DFT results

an isolated pair of neutral Cr and Rh atoms, lowest electronic state found / scalar-relativistic r2SCAN / highest occupied orbital eigenvalue ε$_{H}$ at 0.25 Å: -2.43 eV / highest occupied orbital eigenvalue ε$_{H}$ at 0.3 Å: -4.10 eV / highest occupied orbital eigenvalue ε$_{H}$ at 0.35 Å: -3.78 eV / highest occupied orbital eigenvalue ε$_{H}$ at 0.4 Å: -3.52 eV / highest occupied orbital eigenvalue ε$_{H}$ at 0.45 Å: -3.53 eV / highest occupied orbital eigenvalue ε$_{H}$ at 0.5 Å: -3.38 eV
TiNF$_{3}$ + H → TiNF$_{2}$ + HF reaction with all species adsorbed on N/Ti-terminated TiN(100) / harmonic transition-state theory on optB88-vdW//rev-vdW-DF2 (remark: the same calculation in rev-vdW-DF2 missed its lab check on barriers; freeing the products takes more than this barrier; a reactant or product has no intact minimum) / log10 of the forward rate constant in s⁻¹ at 200 °C, per site at unit coverages: -5.7 / log10 of the forward rate constant in s⁻¹ at 300 °C, per site at unit coverages: -2.3 / log10 of the forward rate constant in s⁻¹ at 400 °C, per site at unit coverages: 0.0
elementary step AlClI$_{3}$* → AlClI$_{2}$* + I* at the Al/Rh-terminated (110) surface of RhAl / harmonic transition-state theory on optB88-vdW//rev-vdW-DF2 (remark: the same calculation in rev-vdW-DF2 missed its lab check on barriers; the saddle is mainly another motion than the bond's breaking; further bonds break past the saddle) / log10 of the forward rate constant in s⁻¹ at 200 °C: 11.0 / log10 of the forward rate constant in s⁻¹ at 300 °C: 11.2 / log10 of the forward rate constant in s⁻¹ at 400 °C: 11.4
a free-standing (110) film of 8 cation layers cut from zinc blende (F-43m) AlN, indexed on a 4.4 × 4.4 × 4.4 Å cell, bare / r2SCAN+rVV10 (remark: not checked against measurements) / diagonal component of the surface stress tensor along the 3.08 Å cell edge (tension positive): -1.91 N/m / transverse surface stress (90° to the 3.08 Å cell axis, tensile > 0): 0.08 N/m / abs. shear surface stress (along the 3.08 Å cell axis): 0.01 N/m